Calculated properties

r²SCAN+rVV10 gives the reaction O-H* + MoOCl4 → O-MoCl4(OH)* on (101)-oriented α-cristobalite SiO2 with single ≡Si–OH groups at a surface concentration of 4.9 nm⁻² (lateral cell area: 1.63 nm²) a Bader charge on the reacting Mo atom in the transition state of 2.56 e.
r²SCAN+rVV10 predicts that the reaction MoO2Cl2 → MoO2Cl* + Cl* at a full inhibitor layer of acetylacetone (enol) (bound by Hacac → C5H7O2* + ½ H2; 2.4 per nm²) on bare Pt(111) surface (lateral cell area: 1.67 nm²) (remark: an unconfirmed saddle; the inhibitors move aside, over an unknown barrier) has a Bader charge on the reacting Mo atom in the transition state of 2.19 e and a Bader charge on the reacting Cl atom in the transition state of -0.47 e.
r²SCAN+rVV10 gives the reaction MoCl5 → MoCl4* + Cl* at a full inhibitor layer of trimethylamine (bound by NMe3 → C3H8N* + ½ H2; 3.4 per nm²), less one molecule per cell, on bare W(110) surface (lateral cell area: 1.48 nm²) (remark: an unconfirmed saddle) a Bader charge on the reacting Mo atom in the transition state of 0.99 e and a Bader charge on the reacting Cl atom in the transition state of -0.65 e.
r²SCAN+rVV10 predicts that the reaction Hf(NMe2)4 → Hf(NMe2)3* + NMe2* (Hf(NMe2)4 = tetrakis(dimethylamido)hafnium) at a full inhibitor layer of acetic acid (bound by AcOH → C2H3O* + O* + ½ H2; 3.9 per nm²) on bare Mo(110) surface (lateral cell area: 1.54 nm²) (remark: an unconfirmed saddle) has a Bader charge on the reacting Mo atom in the transition state of 0.74 e, a Bader charge on the reacting Hf atom in the transition state of 2.49 e and a Bader charge on the reacting N atom in the transition state of -1.20 e.
r²SCAN+rVV10 gives the reaction MoF6 → MoF5* + F* (dissociative adsorption) on TiN(100) clean surface (1.16 nm² slab cell) (remark: a structure isn't fully relaxed; its electronic state is in doubt) a Bader charge on the reacting Mo atom in the transition state of 2.20 e and a Bader charge on the reacting F atom in the transition state of -0.71 e.
r²SCAN+rVV10 predicts that the reaction MoF6 → MoF5* + F* (dissociative adsorption) on bare Ru(0001) (1.01 nm² cell) has a Bader charge on the reacting Mo atom in the transition state of 2.32 e and a Bader charge on the reacting F atom in the transition state of -0.66 e.
r²SCAN+rVV10 predicts that the reaction MoOF3* + H2 → MoHF3(OH)* on amorphous TiO2 (4.1 OH per nm²) that has undergone O-H* + MoOF4 → O-MoOF3* + HF (lateral cell area: 1.46 nm²) (remark: one patch of a glass that a learned potential made; the reference surface relaxed to a lower form) has a Bader charge on the reacting Mo atom in the transition state of 2.86 e and a Bader charge on the reacting O atom in the transition state of -0.90 e.
r²SCAN+rVV10 gives the reaction O-H* + Mo(NMe2)4 → O-Mo(NMe2)3* + HNMe2 (Mo(NMe2)4 = tetrakis(dimethylamido)molybdenum) at a full inhibitor layer of bis(dimethylamino)dimethylsilane (bound by SiMe2(NMe2)2 + H* → SiC4H12N* + C2H7N; 1.8 per nm²), less one molecule per cell, on amorphous Al2O3 with 7.2×10¹⁴ OH/cm² (lateral cell area: 1.11 nm²) (remark: an unconfirmed saddle; one patch of a glass that a learned potential made; the slab has a lower form) a Bader charge on the reacting Mo atom in the transition state of 1.89 e and a Bader charge on the reacting N atom in the transition state of -1.16 e.
r²SCAN+rVV10 gives the ligand transfer O* + NbF5 → O-NbF4* + F*, which hands F to a top Mo atom (originally bonded to 6 O) on clean (010)-oriented α-MoO3 slab (lateral cell area of 1.29 nm²) (remark: the slab may be too thin) a Bader charge on the reacting Mo atom in the transition state of 2.89 e, a Bader charge on the reacting O atom in the transition state of -1.00 e, a Bader charge on the reacting Nb atom in the transition state of 3.05 e and a Bader charge on the reacting F atom in the transition state of -0.64 e.
r²SCAN+rVV10 gives the reaction O-H* + MoO2Cl2 → O-MoO2Cl* + HCl on 4H-SiC(0001) with each outermost Si atom capped by a single OH (lateral cell area: 0.98 nm²) (remark: on the hexagonally stacked one of this polytype's two terraces) a Bader charge on the reacting Mo atom in the transition state of 2.62 e and a Bader charge on the reacting Cl atom in the transition state of -0.60 e.
r²SCAN+rVV10 gives the reaction O-H* + MoO2Cl2 → O-MoOCl2(OH)* on amorphous HfO2 with 6.7×10¹⁴ OH/cm² (lateral cell area: 1.19 nm²) (remark: one patch of a glass that a learned potential made) a Bader charge on the reacting Mo atom in the transition state of 2.61 e.